First-principles data

With r2SCAN, we obtain for orthorhombic BiZn2IrO8 (No. 65) a N(E_F) of 0.13 per eV per atom.

With r2SCAN, we obtain for tetragonal Sc2CoPdC (No. 123) a N(E_F) of 0.52 per eV per atom.

With r2SCAN, we obtain for Hf6ZnIn2 (P-62m) a N(E_F) of 0.74 per eV per atom.

With r²SCAN+rVV10, we obtain for La4GeS3 (R-3m) a N(E_F) of 0.32 per eV per atom.

Calculations on orthorhombic DyPt2Si (No. 62) with r2SCAN yield a N(E_F) of 0.36 per eV per atom.

With r2SCAN, we obtain for triclinic Cu3OF5 (No. 2) a N(E_F) of 0.15 per eV per atom.

Calculations on rhombohedral Ca2Ru2Zn15 (No. 166) with r2SCAN yield a N(E_F) of 0.37 per eV per atom.

With r²SCAN+rVV10, we obtain for monoclinic Na2AuSb2 (No. 12) a N(E_F) of 0.30 per eV per atom.

With r2SCAN, we obtain for orthorhombic Sc6Cu2Zn (No. 71) a N(E_F) of 0.76 per eV per atom.

With r2SCAN, we obtain for tetragonal Pd4Pt4Sn (No. 139) a N(E_F) of 1.02 per eV per atom.

Calculations on monoclinic La3Co2Cu4 (No. 12) with r2SCAN yield a N(E_F) of 0.74 per eV per atom.

Calculations on orthorhombic Sr3In3Sn8 (No. 71) with r2SCAN yield a N(E_F) of 0.46 per eV per atom.

Calculations on orthorhombic NiPd3Sb2 (No. 72) with r2SCAN yield a N(E_F) of 0.66 per eV per atom.

Calculations on orthorhombic MnNi2 (No. 62) with r2SCAN yield a N(E_F) of 0.56 per eV per atom.

Calculations on monoclinic TlCuSbSe3 (No. 11) with r²SCAN+rVV10 yield a N(E_F) of 0.40 per eV per atom.

Calculations on tetragonal Ba2Pd4AgGe3 (No. 115) with r2SCAN yield a N(E_F) of 0.50 per eV per atom.

Calculations on La4SnBi2 (I-42d) with r²SCAN+rVV10 yield a N(E_F) of 0.78 per eV per atom.

With r2SCAN, we obtain for Co2TiGa (P4/mmm) a N(E_F) of 0.27 per eV per atom.

With r2SCAN, we obtain for tetragonal NaAg2F4 (No. 141) a N(E_F) of 0.21 per eV per atom.

With r2SCAN, we obtain for monoclinic PdPt2Au8 (No. 12) a N(E_F) of 0.29 per eV per atom.

With r²SCAN+U, we obtain for monoclinic CaCu3Mn2Ru2O12 (No. 12) a N(E_F) of 0.14 per eV per atom.

With r²SCAN+rVV10, we obtain for orthorhombic ordered RuBr0.5Cl2.5 (No. 59) a N(E_F) of 0.58 per eV per atom.

With r2SCAN, we obtain for Zr10NiSnSb4 (I422) a N(E_F) of 0.68 per eV per atom.

With r2SCAN, we obtain for tetragonal YbNi4As2 (No. 136) a N(E_F) of 0.89 per eV per atom.